Task: estimate the HSE06 on r2SCAN geometries result for an In atom (bonded to 5 O; to 6 O without the defect; 2.72 Å from the defect) at an O vacancy holding two H (charge +2; as one H on metal and a hydroxyl; the missing O was bonded to 1 In, 1 Ga and 1 Zn; nearest metals Ga at 2.1 Å, Zn at 2.2 Å, In at 2.7 Å, Ga at 2.8 Å and Zn at 3.1 Å) in amorphous multicomponent oxide with In, Ga and Zn cations in a mole ratio of 1:4:1 (remark: such values missed their lab check, which had only other elements; a learned potential made the glass).
Answer: ¹¹⁵In C_Q 217 MHz